{"formula": "MgCd2SnO4", "sg": "P3m1", "xc": "r2SCAN meta-GGA", "density of states within about 0.2 eV of the Fermi level [states/eV per atom]": 0.050}